Computed values

formula & symmetry & theory & result \\
\hline
MgTiCoPt & F-43m & DFT (r2SCAN) & average net Bader charge per Mg atom 1.60 e; average net Bader charge per Ti atom 1.48 e; average net Bader charge per Co atom -0.69 e; average net Bader charge per Pt atom -2.38 e \\
LaYNi2P2 & P-3m1 & DFT (r2SCAN) & average net Bader charge per La atom 1.51 e; average net Bader charge per Y atom 1.79 e; average net Bader charge per Ni atom -0.38 e; average net Bader charge per P atom -1.26 e \\
Ba4InBi4 & P42/nmc, no. 137 & r²SCAN+rVV10 & average net Bader charge per Ba atom 1.29 e; average net Bader charge per In atom 0.12 e; average net Bader charge per Bi atom -1.32 e \\
RbP7 & Pbcm, no. 57 & r²SCAN+rVV10 & average net Bader charge per Rb atom 0.83 e; average net Bader charge per P atom -0.12 e \\
Sc6Ge2SbS3 & C2/m, no. 12 & DFT (r2SCAN) & average net Bader charge per Sc atom 1.63 e; average net Bader charge per Ge atom -1.85 e; average net Bader charge per Sb atom -1.54 e; average net Bader charge per S atom -1.51 e \\
CsRbB2Br8 & P-3, no. 147 & r²SCAN+rVV10 & average net Bader charge per Cs atom 0.87 e; average net Bader charge per Rb atom 0.86 e; average net Bader charge per B atom 1.52 e; average net Bader charge per Br atom -0.60 e \\
Ba2Pt4ZnIn3 & P-4m2, no. 115 & DFT (r2SCAN) & average net Bader charge per Ba atom 1.33 e; average net Bader charge per Pt atom -1.17 e; average net Bader charge per Zn atom 0.33 e; average net Bader charge per In atom 0.55 e \\
Ni7Sn2GeAs2 & I4/mmm, no. 139 & DFT (r2SCAN) & average net Bader charge per Ni atom -0.11 e; average net Bader charge per Sn atom 0.41 e; average net Bader charge per Ge atom 0.19 e; average net Bader charge per As atom -0.12 e \\
NaBaIr & R-3m & DFT (r2SCAN) & average net Bader charge per Na atom -0.16 e; average net Bader charge per Ba atom 1.07 e; average net Bader charge per Ir atom -0.92 e \\
Y6Si2C & P21/c & DFT (r2SCAN) & average net Bader charge per Y atom 1.26 e; average net Bader charge per Si atom -2.56 e; average net Bader charge per C atom -2.41 e \\
α-zirconium oxyphosphate & - & DFT (r2SCAN) & average net Bader charge per Zr atom 2.78 e; average net Bader charge per P atom 3.91 e; average net Bader charge per O atom -1.49 e \\
HfCoAl3 & Pnma, no. 62 & DFT (r2SCAN) & average net Bader charge per Hf atom 1.24 e; average net Bader charge per Co atom -4.36 e; average net Bader charge per Al atom 1.04 e \\